Calculated properties

1. NaBiPb2O6 in C2/m: LDA (remark: doubtful: it includes the strain energy of another functional's geometry) ΔEf -1.27 eV atom⁻¹
2. Ti2Ni2Au in P4/mbm: HSE (remark: doubtful: it includes the strain energy of another functional's geometry) ΔEf -0.45 eV atom⁻¹
3. Pb3Mg5S8 in P3m1: r²SCAN ΔEf -1.18 eV atom⁻¹
4. Sn3Sc6Te11Se in Cm: LDA (remark: doubtful: it includes the strain energy of another functional's geometry) ΔEf -0.95 eV atom⁻¹
5. CuAl2PSe2 in I-4m2: RPA@r2SCAN ΔEf -0.83 eV atom⁻¹
6. CeOF in P63/mmc: r²SCAN ΔEf -3.61 eV atom⁻¹
7. neodymium copper oxide (Nd2CuO4) in I4/mmm: SevenNet-l3i5 (machine-learned potential) ΔEf -2.58 eV atom⁻¹
8. GdPdSn in P-62m: MACE-MPA-0 (machine-learned potential) ΔEf -0.94 eV atom⁻¹